Q: What does r²SCAN give for Ba₄Mn₃ScO₁₂ (10-11) (space group No. 166) (terminated by Ba over O and, on the other side, terminated by Sc over Ba)?
A: The mean surface energy is 1.09 J/m² and the mean tensile surface stress averaged over directions is 0.1 N/m.

Task: estimate the r²SCAN result for Ba₅Ga₂Al₃Sn (0001) (space group No. 187) (terminated by Ba over BaGa and, on the other side, terminated by BaSn over Ba).
Answer: mean surface energy 0.54 J/m² and mean tensile surface stress averaged over directions 0.5 N/m

Task: estimate the r²SCAN result for Fe₃CoB₄ (001) (space group No. 6) (terminated by Co over B and, on the other side, terminated by Fe over B).
Answer: mean surface energy 2.74 J/m² and mean tensile surface stress averaged over directions 0.0 N/m

Q: What does r²SCAN give for the (10-11) surface of MnNb3Se6 (space group P6322) (ending in Se over Nb and Se)?
A: The mean surface energy is 1.07 J/m² and the mean tensile surface stress averaged over directions is 0.2 N/m.

Task: estimate the r²SCAN result for Zr₃TaC₄ (100) (space group No. 221) (terminated by ZrTaC₂ over Zr₂C₂ and, on the other side, terminated by Zr₂C₂ over ZrTaC₂).
Answer: mean surface energy 1.64 J/m² and mean tensile surface stress averaged over directions 3.0 N/m

Task: estimate the r²SCAN result for Pb₂ZrTiO₆ (110) (space group No. 107) (terminated by ZrTiO₄ over Pb₂O₂ and, on the other side, terminated by Pb₂O₂ over ZrTiO₄).
Answer: mean surface energy 0.89 J/m² and mean tensile surface stress averaged over directions 1.7 N/m

Q: What does r²SCAN give for Dy₅S₇ (001) (space group No. 12) (terminated by S over Dy)?
A: The mean surface energy is 0.67 J/m² and the mean tensile surface stress averaged over directions is -0.8 N/m.

Task: estimate the r²SCAN result for the (01-15) surface of SrCaF4 (space group R-3m) (ending in F over Ca and, on the other side, ending in F over Sr).
Answer: mean surface energy 0.59 J/m², filled surface states above valence top 0.29 eV and mean tensile surface stress averaged over directions 0.8 N/m

Q: What does r²SCAN give for CaRhIn₄ (101) (space group No. 51) (terminated by Ca over In and, on the other side, terminated by In over Ca)?
A: The mean surface energy is 0.91 J/m² and the mean tensile surface stress averaged over directions is 0.8 N/m.

Task: estimate the r²SCAN result for CaBe₁₃ (100) (space group No. 226) (terminated by Ca over 2 Be and, on the other side, terminated by 2 Be over 2 Be and 5 Be).
Answer: mean surface energy 2.04 J/m² and mean tensile surface stress averaged over directions 0.9 N/m

Q: What does r²SCAN give for Nb₃Ga₂ (110) (space group No. 127) (terminated by Nb₂Ga₂ over Ga and, on the other side, terminated by Ga over Nb)?
A: The mean surface energy is 2.59 J/m² and the mean tensile surface stress averaged over directions is 1.5 N/m.

Task: estimate the r²SCAN result for the (210) surface of cubic BaZrO3 (space group Pm-3m) (ending in ZrO2 over BaO and, on the other side, ending in BaO over ZrO2).
Answer: mean surface energy 1.46 J/m², filled surface states above valence top 0.31 eV, empty surface states below conduction bottom 0.18 eV and mean tensile surface stress averaged over directions 1.1 N/m

Task: estimate the r2SCAN+U result for CoSb₂O₄ (100) (space group No. 84) (terminated by SbO₂ (out of Sb₂O₂) over Sb, O, O, 2 Co, O, O, Sb, SbO₂, Sb₂O₂ and O and, on the other side, terminated by SbO₂ over Sb (out of Sb₂O₂) and O).
Answer: mean surface energy 0.44 J/m², filled surface states above valence top 0.54 eV and mean tensile surface stress averaged over directions 0.2 N/m

Task: estimate the r²SCAN result for the (101) surface of RuNbO4 (space group I41md) (ending in O over RuO2 and, on the other side, ending in Ru over O).
Answer: mean surface energy 1.68 J/m² and mean tensile surface stress averaged over directions 0.1 N/m

Q: What does r²SCAN give for the (100) surface of NiGaCr4Se8 (space group F-43m) (ending in half a plane of Ni over Cr2Se4)?
A: The mean surface energy is 0.51 J/m² and the mean tensile surface stress averaged over directions is 0.6 N/m.

Q: What does r²SCAN give for TbCu₄Al₈ (101) (space group No. 139) (terminated by Al over Cu₂Al₂ and, on the other side, terminated by Al over TbCu₂Al₂)?
A: The mean surface energy is 1.25 J/m² and the mean tensile surface stress averaged over directions is 1.8 N/m.